Simulation summary

## an extra Ru atom in silicon-rich hydrogenated amorphous silicon nitride (SiN:H) with 13% H, Fermi level at mid-gap
DFT-r2SCAN results
remark: not checked against measurements; the glass is a bond-switching model
ground-state charge state: 0.00 e

## dissociation step c-CH(SiH2)CHCHCHCH(ad) → c-C5H5(ad) + SiH2(ad) on the Si-terminated (011) face of MnP-structured RhSi (axis convention b < a < c)
optB88-vdW//rev-vdW-DF2 results
remark: the same calculation in rev-vdW-DF2 missed its lab check
transition-state energy relative to the adsorbed reactant: 0.72 eV

## elementary step CH2OH* → HCHO* + H* at the Al/Co-terminated (110) surface of CoAl
rev-vdW-DF2 results
transition-state O–H bond length for the bond being broken: 1.32 Å
rigid-slab imaginary frequency at the first-order saddle point, given as a positive number: 1192 cm^-1
Bader charge on the adsorbate in the transition state (net): -0.85 e
ZPVE correction to the forward barrier height: -0.15 eV

## zincite (OZn), defect pair of the oxygen vacancy and copper incorporated on the zinc sublattice, charge +1, atom: O with 1 Cu at 1.88 Å and 3 Zn at 1.93 to 1.98 Å, 1.9 Å from the defect
PBEsol ΔSCF on r2SCAN geometries results
remark: such values missed their lab check; less sure, as charge may have moved towards the hole
binding-energy shift of the O 1s photoemission peak from its position in the defect-free material: 0.25 eV

## MoO2Br2* on Br-precovered Mo(110), 3.6 Br nm⁻², 1.12 nm² cell
rev-vdW-DF2 results
remark: this method missed its lab check on clean surfaces; the layer rearranges into a higher form than its reference, and a lower one may exist; it may split as it lands
chemisorption or physisorption energy (negative if bound): -4.84 eV
coverage-induced change in adsorption energy from the clean surface (positive if weaker): 0.60 eV

## Hf0.5Zr0.5O2/SiO2 on Si(001), Hf atom (bonded to 7 O at 2.00 to 2.56 Å; 2.0 Å into the amorphous Hf0.5Zr0.5O2 from the SiO2/Hf0.5Zr0.5O2 interface nearest the channel's lower face) in a stack
HSE06 ΔSCF results
remark: atoms' shifts narrowly missed their lab check; one small model of the interface; a final state kept from drawing electrons into an empty level; the frozen core made Hf's shifts 21% too large in test molecules
Hf 4f XPS peak shift towards higher binding energy from the average position inside the amorphous Hf0.5Zr0.5O2: -0.09 eV

## gas-phase ligand exchange Ru(C2H5)Cp(CO)2 + Al(CH3)2Cl → RuCpCl(CO)2 + Al(C2H5)(CH3)2
PBE0-D3(BJ)//ωB97X-D3(BJ) results
remark: not checked against measurements
ΔH_rxn at 298 K: 89.8 kJ/mol

## a-In–Ga–Zn–O with cation ratio In:Ga:Zn = 1:4:1, Ga atom (bonded to 5 O at 1.88 to 2.06 Å), defect-free, quenched sample 1
LAK on r2SCAN geometries results
remark: such values missed their lab check; a learned potential made the glass
C_Q (e²qQ/h) of ⁷¹Ga: 26.5 MHz

## SiHF3* → SiHF2* + F* on the Si-terminated tetragonal MoSi2(112) surface
rev-vdW-DF2 results
transition-state F–Si bond length for the bond being broken: 1.78 Å
rigid-slab imaginary frequency at the first-order saddle point, given as a positive number: 126 cm^-1
Bader charge on the adsorbate in the transition state (net): -0.38 e
ZPVE correction to the forward barrier height: -0.04 eV

## CN* on Ru(10-15), 1.35 nm² cell
rev-vdW-DF2 results
remark: the surface itself rearranges
adlayer energy of formation normalized per adsorbate, 11.8 adsorbates per nm², reference gases CH4, NH3 and H2: 2.19 eV
adlayer energy of formation normalized per adsorbate, 14.8 adsorbates per nm², reference gases CH4, NH3 and H2: 2.55 eV
adlayer energy of formation normalized per adsorbate, 15.5 adsorbates per nm², reference gases CH4, NH3 and H2: 2.62 eV

## hydroxylated anatase TiO2(001) surface (4.7 terminal OH/nm²), N atom (bonded to 2 C and Si, and to Ti of the surface) of intact adsorbed SiMe3(NMe2), coverage 0.78 per nm²
HSE06 ΔSCF on r2SCAN+rVV10 geometries results
remark: its lab check passed, but had no case like this; the real surface's full reconstruction is left out; at best metastable, as a reacted form is lower
N 1s binding energy (referenced to the vacuum level of the adsorbate-free surface, calibrated to one measured line): 404.22 eV

## hexagonal LaPdTl [P-62m, No. 189], r2SCAN structure
LAK + Boltzmann transport with a constant mean free path results
remark: the same calculation in r2SCAN missed its lab check; so anisotropic that a polycrystal's value can lie far from the mean
single-band carrier concentration at 295 K from the absolute value of the mean RH: 1.31 ×10²² cm⁻³
carrier Hall mobility normalised to a mean free path of 1 nm at 295 K: 2.48 cm2/V·s

## (0001) face of bare cobalt, ordered monolayer of the phosphonic acid C8H19O3P (R-PO(OH)2 → RPO3H* + ½ H2, R = octyl), 3.81 molecules per nm², 1 per cell
BEEF-vdW on rev-vdW-DF2 geometries results
remark: this kind of calculation missed its lab check; such changes were mostly too negative
work function change upon coating: -1.32 eV

## diamond cubic Si [Fd-3m], Au on Si's site next to interstitial O, charge -1, Cs symmetry
RPBE at r2SCAN's lattice results
mean O–Si distance over 2 neighbors of the defect O atom in a 64-site cell with one k-point: 1.637 Å

## titanium-doped ZrO2 in the polar Pca2_1 phase, Ti on 6.25% of cation sites, (111) film at -1% biaxial strain, one quasi-random Zr30Ti2O64 cell, uniform polarization reversal with oxygen crossing the cation planes, through Pbcm
DFT (LDA) results
remark: not checked against measurements
switching barrier Eb: 111.2 meV per formula unit
energy of the switched state relative to the initial state, with the dopant sites unchanged: -1.5 meV per formula unit
spontaneous polarization Ps (half the switched charge along c): 65.2 μC/cm²

## TaN(001)/m-HfO2(001)/TaN(001) MIM structure, N atom (bonded to 1 Hf at 2.20 Å and 5 Ta at 2.25 to 2.40 Å; in the electrode's outer plane) in a stack
PBEsol ΔSCF on r2SCAN geometries results
remark: atoms' shifts narrowly missed their lab check; one small model of the interface; the stack has a lower, rebuilt form
N 1s core-electron binding energy (CEBE) from the Fermi level, with one-line calibration to experiment: 398.26 eV
N 1s chemical shift from the mean binding energy in the electrode interior: 0.25 eV
initial-state N 1s binding-energy shift with respect to the average line position in the electrode interior: 0.19 eV
final-state effect on the nitrogen 1s binding energy relative to the average inside the electrode: 0.06 eV